(110) Heusler NbNi2Al surface, 8.4 Å slab / DFT (r2SCAN) / mean distance to the nearest neighbour 2.466 Å / distance between the film's outermost nuclei 6.462 Å / shortest distance between two atoms 2.458 Å
monoclinic NaLaZn4P4 in No. 10 / DFT (PBEsol) / theoretical band gap 0.41 eV